First-principles data

Calculations on V on Si's site in RuSi (space group Pm-3m) with optB86b-vdW on r2SCAN geometries yield a magnetic moment of V of 0.03 μB.
Calculations on V on Os's site in OsAl (space group Pm-3m) with PBEsol on r2SCAN geometries yield a magnetic moment of V of 0 μB.
Calculations on vanadium diffusion via vacancies in titanium carbosilicide (Ti<sub>3</sub>SiC<sub>2</sub>) (space group P6<sub>3</sub>/mmc) (on Si's site, paired with a vacancy of Si) with optB86b-vdW on r2SCAN geometries yield a magnetic moment of V (at the transition state) of 0.67 μB.
Calculations on a substitutional vanadium impurity at the silicon site in nickel monosilicide (NiSi) (space group Pnma) with optB86b-vdW on r2SCAN geometries yield a magnetic moment of V of 1.35 μB.